compound  symmetry  method  density [g/cm³]  mean distance to the nearest neighbour [Å]  lattice constant a [Å]  lattice constant b [Å]  lattice constant c [Å]  mean distance from the O site to its 3 nearest neighbours [Å]
Rb2Ag2HfO4  C222  r²SCAN  5.494  2.310  5.647  11.98  5.621  2.231